Simulation summary

Compound, Space group, Method, Remark, Mixing energy relative to Cd2Hg3Se2Te3 and Cd2Hg3Se2S3 in the R3m structure [meV per atom]
Cd4Hg6Se4TeS5, "Pm, monoclinic", HSE06, doubtful: it includes the strain energy of another functional's geometry, 19.19